{"compound": "Si(001)-2x1 with a chemisorbed Cl layer", "system": "band of the Ge-Cl stretch of Cl bonded to Ge (one mode per cell) at the reacting site before the step GeH4(g) + Cl* → GeH3* + HCl(g) (at a surface Ge atom next to Si), slab model with a cell area of 2.4 nm²", "method": "DFT (PBEsol)", "harmonic vibrational wavenumber ν̃ [cm-1]": 392}
{"compound": "fluorinated α-Al2O3(0001), with 15.3 bridging F per nm²", "system": "band of the antisymmetric Al-F stretch of F bonded to two Al (mixed with the skeletal bend at Al bonded to three F and three O; the higher in wavenumber of 2 such; one mode per cell), slab model with a cell area of 1.4 nm²", "method": "DFT (PBEsol)", "remark": "such values missed their lab check in r2SCAN+rVV10", "harmonic vibrational wavenumber ν̃ [cm-1]": 568}
{"compound": "a-SiO2 with 4.1 surface OH sites per nm²", "system": "band of the O-H stretch of hydrogen-bonded OH bonded to Si (one mode per cell) at the reacting site after the step O-H* + O-MoCl4* → (O)2MoCl3* + HCl (earlier: MoCl5 binds at O-H and loses Cl as HCl), slab model with a cell area of 1.5 nm²", "method": "rev-vdW-DF2", "remark": "such values missed their lab check in r2SCAN+rVV10; one small patch, and a learned potential made the glass; the product may have lower forms", "harmonic vibrational wavenumber ν̃ [cm-1]": 3351}
{"compound": "β-Si3N4(0001) with 6.0 NH2 and 6.0 NH per nm²", "system": "band of the twist of NH2 bonded to two Si (mixed with the Mo-N stretch of N bonded to Mo and Si; one mode per cell) at the reacting site before the step N-MoCl4* + NH3 → N-MoCl3(NH2)* + HCl (earlier: MoCl5 binds at N-H and loses Cl as HCl; one surface proton had also moved), 1.5 nm² cell", "method": "r2SCAN+rVV10", "remark": "such values missed their lab check in r2SCAN+rVV10", "harmonic vibrational wavenumber ν̃ [cm-1]": 1137}
{"compound": "4H-carborundum", "system": "Be–H complex (Be_{Si}–H_{i}), 4H polytype, charge -1, nearly C3v symmetry, local vibrational mode: the 2nd highest of 4, mostly of atoms other than the defect's H and Be, in a phonon gap", "method": "PBEsol at r2SCAN's lattice", "remark": "its lab check passed, but had no case like this", "ω_harm [cm-1]": 700}
{"compound": "monoclinic HfO2", "space_group": "P21/c", "system": "interstitial H next to interstitial N, charge 0, C1 symmetry, local vibrational mode: the 2nd highest of 4, a bend or wag of H across its bond to N", "method": "RPBE at r2SCAN's lattice", "ω_harm [cm-1]": 1404}
{"compound": "wurtzite GaN", "space_group": "P63mc", "system": "interstitial F next to interstitial H, charge 0, Cs symmetry, local vibrational mode: the 7th highest of 8, in a phonon gap", "method": "DFT (r2SCAN)", "remark": "its lab check passed, but had no case like this", "ω_harm [cm-1]": 478, "harmonic LVM frequency ω after D-for-H substitution at the defect [cm-1]": 466, "harmonic wavenumber after ¹⁴N → ¹⁵N isotope substitution at an N site 1.01 Å from the defect H atom [cm-1]": 469}
{"compound": "gaseous ZrOBr⁺", "system": "singlet, cation of: bromooxozirconium", "method": "ωB97X-D3(BJ)", "harm. freq. (mode 1/3, ascending) [cm-1]": 182, "harm. freq. (mode 2/3, ascending) [cm-1]": 348, "harm. freq. (mode 3/3, ascending) [cm-1]": 1076}
{"compound": "monoclinic hafnium zirconate", "space_group": "Pc", "system": "vacancy–H complex (v_{O}–H_{i}), polar orthorhombic phase, Hf and Zr in alternate (001) planes, charge -1, at a 4-fold site of O, C1 symmetry, local vibrational mode: the highest of 2", "method": "PBEsol at r2SCAN's lattice", "ω_harm [cm-1]": 1549}
{"compound": "hydroxylated m-ZrO2(-111) with 4.5 bridging OH/nm²", "system": "band of the O-H stretch of OH bonded to two Zr (the higher in wavenumber of 2 such; one mode per cell) at the reacting site after the step O-H* + HfCl4 → O-HfCl3* + HCl, slab model with a cell area of 1.3 nm²", "method": "r2SCAN+rVV10", "remark": "such values missed their lab check in r2SCAN+rVV10; the product may have lower forms", "harmonic vibrational wavenumber ν̃ [cm-1]": 3769, "fundamental frequency in the Morse oscillator model [cm-1]": 3581, "harmonic wavenumber after deuteration (H → D) [cm-1]": 2743}
{"compound": "hydroxylated wurtzite ZnO(10-10) slab bearing 3.0 terminal OH groups, 3.0 bridging OH groups and 3.0 H2O molecules per square nanometer", "system": "band of the bend of OH bonded to Zn (mixed with the torsion of OH2 bonded to Zn; 4 modes per cell), slab model with a cell area of 1.3 nm²", "method": "DFT (PBEsol)", "remark": "such values missed their lab check in r2SCAN+rVV10", "harmonic freq. (intensity-weighted avg.) [cm-1]": 710}
{"compound": "gaseous NbOBr⁺", "system": "doublet, cation of: bromooxoniobium", "method": "ωB97X-D3(BJ)", "harm. freq. (mode 1/3, ascending) [cm-1]": 177, "harm. freq. (mode 2/3, ascending) [cm-1]": 359, "harm. freq. (mode 3/3, ascending) [cm-1]": 1133}
{"compound": "Ge(100)-(2×1)-H phase with all dimers doubly occupied as H–Ge–Ge–H", "system": "band of the bend of GeH bonded to three Ge (8 modes per cell) at the reacting site after the step Ge-H* + Hf(NEtMe)4 → Ge-Hf(NEtMe)3* + HNEtMe, slab model with a cell area of 1.3 nm²", "method": "DFT (PBEsol)", "remark": "the product may have lower forms", "harmonic freq. (intensity-weighted avg.) [cm-1]": 529}
{"compound": "gaseous WOCl2⁻", "system": "doublet, anion of: dichlorooxotungsten", "method": "ωB97X-D3(BJ)", "harm. freq. (mode 1/6, ascending) [cm-1]": 88, "harm. freq. (mode 2/6, ascending) [cm-1]": 134, "harm. freq. (mode 3/6, ascending) [cm-1]": 186, "harm. freq. (mode 4/6, ascending) [cm-1]": 345, "harm. freq. (mode 5/6, ascending) [cm-1]": 359, "harm. freq. (mode 6/6, ascending) [cm-1]": 1041}
{"compound": "zinc-blende SiGe", "system": "Ga–H complex (Ga_{Si}–H_{i}), an ordered alloy, charge 0, Cs symmetry, local vibrational mode: the highest of 4 found about its light atoms, mainly a stretch of Ge-H", "method": "DFT (r2SCAN)", "remark": "rough, as the stretch pulls hard on its neighbours", "ω_harm [cm-1]": 2182, "harmonic mode frequency ω (64-site supercell, Brillouin zone sampled at one point) [cm-1]": 2078, "harmonic LVM frequency ω after D-for-H substitution at the defect [cm-1]": 1548}